[PBE] fluorite ThO2: elastic constant C33 = 351 GPa, elastic constant C44 = 69.4 GPa, elastic constant C66 = 69.4 GPa [lab value: C44 79.7 GPa (fluorite, single crystal)]
[optB86b-vdW] orthorhombic NiSi (No. 62): elastic constant C33 = 236 GPa, elastic constant C44 = 109 GPa, elastic constant C66 = 130 GPa
[revPBE+D3] NaBrO3 (No. 198): elastic constant C33 = 55.7 GPa, elastic constant C44 = 15.2 GPa, elastic constant C66 = 15.2 GPa [lab value: C44 15 GPa (cubic, single crystal, 298 K)]
[r²SCAN0] B6O (R-3m): elastic constant C33 = 502 GPa, elastic constant C44 = 196 GPa, elastic constant C66 = 256 GPa